HSE06-D3(BJ)//r²SCAN+rVV10 with a CCSD(T) cluster correction predicts that the reaction O-SiH(OH)2* + H2O → O-Si(OH)3* + H2 (co-reactant's ligand exchange; following O-H* + SiH(NMe2)3 → O-SiH(NMe2)2* + HNMe2 and then O-SiH(NMe2)2* + H2O → O-SiH(NMe2)(OH)* + HNMe2 and then O-SiH(NMe2)(OH)* + H2O → O-SiH(OH)2* + HNMe2; the grafted Si is bonded to one O of the surface) on α-cristobalite SiO2(101) with 4.9 single silanols per nm² (1.63 nm² cell) (remark: r2SCAN+rVV10 missed its lab check on barriers; a higher saddle may lie on the way) has a reaction barrier with respect to the adsorbed initial state of 2.12 eV, a relative energy of the TS (separated reactants = 0) of 1.39 eV and a reverse energy barrier from the product state before desorption of 2.36 eV.

HSE06-D3(BJ)//r²SCAN+rVV10 gives the reaction SbH3(g) → SbH2* + H* (dissociative adsorption) at the two atoms of one dimer (bare Ge and bare Ge) on Ge(001)-(2×1) with all other surface sites capped by Cl (2.56 nm² surface cell) (remark: r2SCAN+rVV10 missed its lab check on barriers) an energy barrier measured from the adsorbed state of 0.79 eV, a saddle-point energy relative to the separated reactants of -0.70 eV and a barrier for the reverse reaction of 1.62 eV.

RPBE//r²SCAN+rVV10 gives the etch step (*Si)2(*SiH)SiI + I2(g) → (*Si)(*SiH)SiI2 + *SiI (I2 breaking the Si-Si back bond) on (100) silicon with a 2×1 dimer reconstruction and every dimer atom singly H-terminated (1.18 nm² surface cell) (remark: r2SCAN+rVV10 missed its lab check on barriers; a lower path may exist) an activation energy Ea with respect to the adsorbed reactant state of 1.75 eV, a relative TS energy (separated reactants = 0) of 1.92 eV, a reverse activation barrier of 0.28 eV and an overall forward barrier (maximum energy rise between any two states in reaction order) of 1.92 eV.

rev-vdW-DF2//r²SCAN+rVV10 predicts that the reaction Si-N-H* + AlCl3 → Si-N-AlCl2* + HCl (next cycle's ligand exchange; following N-H* + SiCl4 → N-SiCl3* + HCl and then N-SiCl3* + NH3 → N-SiCl2(NH2)* + HCl and then N-SiCl2(NH2)* + NH3 → N-SiCl(NH2)2* + HCl and then N-SiCl(NH2)2* + NH3 → N-Si(NH2)3* + HCl; the grafted Si is bonded to one NH of the surface) on β-Si3N4(0001) with 6.0 NH2 and 6.0 NH per nm² (1.50 nm² cell) (remark: r2SCAN+rVV10 missed its lab check on barriers) has a reaction barrier with respect to the adsorbed initial state of 0.83 eV, a relative energy of the TS (separated reactants = 0) of -1.49 eV, a reverse energy barrier from the product state before desorption of 0.09 eV and an overall energy barrier including desorption (largest rise from any state to a subsequent one) of 1.11 eV.